As measured, Al2O3 (R-3c) has a formation enthalpy of -1675.7 kJ/mol (rhombohedral, 298 K).
Q: What does r2SCAN meta-GGA give for alpha-Al2O3 [R-3c]?
A: The formation energy is -3.3 eV/atom.

Q: What does r²SCAN+U give for KGa2VO6 [I4_1/a]?
A: The formation energy is -2.2 eV/atom.

Q: What does r2SCAN meta-GGA give for ZnGaRhO4 [Imma]?
A: The formation energy is -1.6 eV/atom.

Task: estimate the r²SCAN+rVV10 result for HgTe2 [Pa-3] (no spin).
Answer: formation energy 0.0 eV/atom